Calculated properties

According to MACE-MPA-0 (machine-learned potential), ZnZr3N (space group Pmmm) has a softest optical mode frequency at q = 0 (negative if unstable) of 92.93 cm-1.
According to DFT-r2SCAN, Y$_3$SbSe$_2$ (space group No. 71) has a mean density of states in a window of roughly ±0.2 eV centred on E$_F$ of 0.424 states/eV per atom.
At the DFT-PBEsol level, CsK2Sb (space group Fm-3m) shows a polycrystalline Poisson's ratio ν (Hill average) of 0.233, a polycrystalline P-wave velocity of 2.739 km/s, a transverse acoustic velocity v$_T$ in polycrystalline form of 1.617 km/s and a θ$_D$ from elastic constants of 157.1 K.
At the DFT (LDA) level, LaYMo2N6 (space group Pm) shows an E$_f$ of -1.21 eV/atom.
At the DFT-PBEsol level, Sc$_2$PBi (space group No. 194) shows a softest optical mode frequency at q = 0 (negative if unstable) of 51.74 cm-1.
According to PET-OMat-S (machine-learned potential), BaNiIn (space group No. 187) has a bulk modulus K of 37 GPa.
At the DFT-r2SCAN level, hexagonal ZrP (space group P63/mmc) shows an E$_f$ of -1.57 eV/atom.
According to DFT-r2SCAN, Mg$_2$Te$_3$O (space group No. 4) has a cell volume per atom of 28.2 Å^3/atom.
According to DFT-PBEsol, BaMg$_2$AgZn (space group No. 107) has a resistivity ρ at 300 K of 20.4 μΩ cm.
At the HISS level, FeC$_2$N$_2$S$_2$ (space group No. 12) (+1.5% [100] uniaxial strain) (remark: not the ground state) shows a net spin moment of 0.57 μ_B/atom.
According to optB88-vdW, Al1 Ga4 In1 P2 Sb4 (space group Cm, No. 8) has a mean density of states in a window of roughly ±0.4 eV centred on E$_F$ of 0.082 states/eV per atom.
According to SevenNet-0 (machine-learned potential), Lu$_3$NbN$_4$ (space group No. 65) (remark: without LO-TO splitting) has an ω$_{max}$(Γ) of 558 cm-1.
According to DFT-PBEsol, Zr$_3$VN$_2$ (space group No. 38) has a cell volume per atom of 14.3 Å^3/atom.
According to HSE06+D3(BJ), tetraarsenic triselenide (space group No. 166) (1.5 GPa) has a cell volume per atom of 20.5 Å^3/atom.
At the PET-OMat-S (machine-learned potential) level, LiCuSe (space group F-43m) shows a bulk modulus K of 67 GPa.
At the DFT-HSE06 level, BaBiO$_2$I (space group No. 107) shows a calculated lowest direct band-gap energy E$_{dir}$ of 3.067 eV.
According to DFT-PBEsol, molybdenum dinitride (space group No. 181) (remark: doubtful: two programs disagree under PBEsol) has a one-third of the trace of the high-frequency dielectric tensor of 16.02 and a polarization-averaged long-wavelength refractive index of 4.003.
According to HISS, Ag4Sn2S2Te3Se (space group P1) has a direction-averaged hole mass m$_h$ (harmonic mean) of 1.006 m0 and a ΔH$_{mix}$ relative to Ag$_2$SnSSe$_2$ (Cmc21) and Ag$_2$SnSTe$_2$ (Cmc21) of 2.409 meV/atom.
At the DFT-PBEsol level, BaPt$_4$In (space group No. 216) shows a calculated E$_g$ of 0.00 eV.
According to DFT-PBEsol, Ga$_2$InAsS$_3$ (space group No. 8) has a calculated E$_g$ of 0.57 eV.
At the DFT-PBEsol level, Sr$_2$CdSe$_3$ (space group No. 71) shows a transverse acoustic velocity v$_T$ in polycrystalline form of 2.093 km/s and a θ$_D$ from elastic constants of 231.2 K.
At the DFT-r2SCAN level, NaTlFe$_2$S$_4$ (space group No. 5) (remark: doubtful: it relaxed to a cell whose proportions differ from the given one's by over 8%) shows a cell volume per atom of 23.7 Å^3/atom.
According to r2SCAN+rVV10, Ca$_6$S$_5$Te (space group No. 12) has a cell volume per atom of 24.3 Å^3/atom.
According to DFT-HSE06, AlB$_3$P$_2$Sb$_2$ (space group No. 35) (remark: doubtful) has a calculated E$_g$ of 0.35 eV.